- BiRhTi4Sn14O40 (P1): r²SCANh calculated SOC-corrected band gap 1.70 eV, mass density 6.67 g cm⁻³, energy relative to the most stable decomposition products 36 meV atom⁻¹
- CuV2O6 (P-1), (010) surface: r²SCAN+U+rVV10 ionization potential 8.10 eV
- Mo4Be3B5 (#194): DFT (LDA) total magnetic moment per atom 0.00 μB/atom
- La5Zn2O2 (Ima2): r²SCAN+rVV10 modulus of rigidity 18 GPa, elastic modulus 48 GPa
- Sc2Cu2Ag(105) (#139): DFT-r2SCAN surface formation energy 1.45 J m⁻²
- In4SeS4 (#8): the study of doping limits (r²SCAN+rVV10, against HSE06's band edges) n-type doping limit (E_CBM − E_F) -0.60 eV
- Pt14CuGe (#2): DFT-r2SCAN formation energy -0.09 eV per atom
- Cs2Gd5Au2As5 (#139): DFT-r2SCAN (remark: the magnetic order is undecided) total magnetic moment per atom 0.00 μB/atom
- ScAg3In2(11-21) (#189): DFT-r2SCAN surface formation energy 0.67 J m⁻²
- AlCrO3 (#148), start: r²SCAN: G0W0@r²SCAN G₀W₀(r²SCAN) bandgap 4.83 eV, smallest same-spin direct gap from G0W0 on top of r²SCAN 4.88 eV, spin splitting of the conduction band edge (r2SCAN+G0W0) 0.00 eV, energy separation between the spin-up and spin-down valence band maxima in single-shot GW starting from r2SCAN 0.00 eV
- Mg6SbPN2 (#225): DFT-r2SCAN total magnetic moment per atom 0.00 μB/atom
- KS9 (#15): r²SCAN+rVV10 formation energy -0.23 eV per atom
- TiPd4Zn3(001) (#4): DFT-r2SCAN surface formation energy 1.18 J m⁻²
- RaTiO3 (#160): r²SCAN+rVV10 energy relative to the most stable decomposition products -34 meV atom⁻¹
- iron(III) molybdate (#60): DFT-HSE06 calculated lowest direct bandgap 3.92 eV
- La4Ir9B2 (#164): r²SCAN+rVV10 bulk modulus B 202 GPa
- YPdAu(001) (#107): DFT-r2SCAN surface formation energy 1.27 J m⁻²
- ZnSnBrF3 (R3m): optB86b-vdW average volume per atom 24.6 A^3/atom
- ferrous molybdate (#2), face: (0 1 0): r²SCAN+U OER overpotential 1.22 V, free energy change from *OH to *O 1.14 eV, ΔG(*OH) 0.81 eV
- Dy5Tc(BO3)6 (#2): DFT-r2SCAN average volume per atom 11.4 A^3/atom
- Mn2Rh3Bi (#129): DFT-r2SCAN maximum local magnetic moment 4.07 μ_B, μ_0M_s 1.25 T, magnitude of the spin polarisation of the Fermi-level density of states 74 %, ferromagnetic stabilization energy relative to the lowest competing magnetic order 46 meV per magnetic atom
- TiV2MoO10 (Pc): DFT-HSE06 calculated lowest direct bandgap 3.44 eV
- TaTeI3 (#15), H_i: the study of a defect (r²SCAN+rVV10, against HSE06's band edges) E_f(defect) at E_F = (E_V + E_C)/2 for the most favorable chemical potentials 1.48 eV
- Ga19BiAs20 (I-4): r²SCANh total magnetic moment per atom 0.00 μB/atom
- Hf3ZrN4 (#194), isolated O impurity: DFT-r2SCAN solution energy of O on the N site -4.65 eV, enthalpy of solution of O substituting for N at the solubility limit 0.87 eV, relaxation volume of O on the N site 0.2 Å³
- CuMn2AlO6(001) (#12), on: cation: r²SCAN+U CO adsorption energy at a metal or metalloid cation site -2.01 eV, H2O adsorption energy at a metal or metalloid cation site -1.26 eV, E_ads(CO) − E_ads(H2O) on a metal or metalloid ion -0.75 eV
- TbIr2P (Pnma), (110) surface: DFT-r2SCAN (remark: perhaps lowered by a distortion) surface formation energy 1.31 J m⁻²
- Cs11KMg2Ge16 (#4): DFT-r2SCAN calculated energy gap 1.81 eV
- BaMn(BO3)2 (#148), neutral V_O: r²SCAN+rVV10 vacancy-induced change in total magnetic moment 2 μ_B
- La3Cu3Sn2Se2 (#199), elements: metals: DFT-r2SCAN energy cost of the most favourable interchange of two atoms of different species 3.22 eV
- NaNiVO4 (Imma): DFT-r2SCAN ⟨γ⟩_Wulff 0.86 J m⁻², area fraction of the dominant facet family in the Wulff shape 39 %, equilibrium morphology flatness 1, elongation of the Wulff shape 1.02, Wulff shape sphericity Ψ 0.92, formation energy E_f of 5 nm NPs -2.022 eV per atom
- PbMg2O4 (#91): DFT-HSE06 calculated lowest direct bandgap 3.05 eV, calculated SOC-corrected band gap 3.05 eV, mass density 6.24 g cm⁻³, energy relative to the most stable decomposition products 24 meV atom⁻¹